DFT results

When a neutral Lu vacancy (3-fold site) in Lu5Rh3 [P63/mcm] (32-atom cell, Rh-rich) is calculated with OFR2 (remark: doubtful: it includes the strain energy of another functional's geometry), the energy of formation is 1.4 eV.